Simulation summary

HISS run on substitutional N at the O site in amorphous In2O3, at the oxygen site with four indium nearest neighbours at 2.12, 2.13, 2.26 and 2.36 Å prior to defect formation (remark: a learned potential made the glass; not checked against measurements, and a related check on crystals missed; a single hole may be bound too weakly; one site in one model) finished: transition level below conduction band (+1/0) = 1.01 eV, transition level below conduction band (0/-1) = 0.99 eV, transition level above valence band (+1/0) = 1.82 eV, transition level above valence band (0/-1) = 1.84 eV
HSE06 run on +2 charged peroxide defect (self-trapped holes) in melt-quenched amorphous InGaZnO4 (3 K/ps), residing within a few Å of an O atom with states at the top of the valence band, original first shell: 1 Ga at 1.82 Å, 2 Zn at 1.89 and 1.90 Å (remark: a learned potential made the glass; not checked against measurements, and a related check on crystals missed; one site in one model) finished: transition level below conduction band (+2/0) = 1.73 eV, transition level above valence band (+2/0) = 1.00 eV
HSE06 run on one H sitting in an O vacancy of amorphous In-Ga oxide having In:Ga = 1:2, local coordination 3 Ga, mean of 5 sites (remark: a learned potential made the glass; not checked against measurements; the RPA puts such levels lower in energy; some of its traps are shallow in r2SCAN, and may ionise in a larger cell) finished: transition level below conduction band (+1/-1) = -0.61 eV, transition level below conduction band (+1/-1, after any downhill hop at each charge) = -0.71 eV
HSE06 run on N-doped amorphous Ga-Zn-O (one N_O, Ga:Zn = 5:1), O site, d(Ga–O) = 1.81, 1.84 Å and d(Zn–O) = 2.08 Å in the defect-free cell (remark: a learned potential made the glass; not checked against measurements, and a related check on crystals missed; a single hole may be bound too weakly; one site in one model) finished: transition level below conduction band (+1/0) = 1.81 eV, transition level below conduction band (0/-1) = 1.48 eV, transition level above valence band (+1/0) = 1.56 eV, transition level above valence band (0/-1) = 1.89 eV
r²SCAN run on interstitial O2 molecule in amorphous In-Ga-Zn oxide (In:Ga:Zn = 10:1:1), located by a void, where at net charge 0 it sits as triplet molecular O2, one end forming a 2.32 Å Zn–O bond and the other O free of metal bonds (remark: a learned potential made the glass; not checked against measurements, and a related check on crystals missed; one site in one model; in a larger cell the conduction band may take its electrons) finished: transition level below conduction band (0/-2) = -0.01 eV, transition level below conduction band (-1/-2) = -0.22 eV
r²SCAN run on interstitial H in amorphous In-Zn oxide (In:Zn = 1:3), mean over samples (remark: a learned potential made the glass; not checked against measurements; the RPA puts such levels lower in energy; some of its traps are shallow in r2SCAN, and may ionise in a larger cell) finished: transition level below conduction band (+1/-1, between each charge's most stable site) = -1.14 eV
dielectric-dependent range-separated hybrid r²SCAN run on C on B's site beside C on N's site in free-standing monolayer h-BN (remark: the conduction band edge is a weakly bound state; such values missed their lab check) finished: transition level below conduction band (+1/0) = 6.56 eV, transition level below conduction band (0/-1) = 0.46 eV
HISS run on hydrogen interstitial defect in amorphous In-Ga-Zn oxide of metal composition In:Ga:Zn = 1:3:2, simulation cell of 168 atoms, sample ID 7 (remark: a learned potential made the glass; not checked against measurements) finished: transition level below conduction band (+1/-1, between each charge's most stable site, counting only the hydride at -1) = 0.03 eV, transition level below conduction band (+1/-1, between each charge's most stable site) = 0.10 eV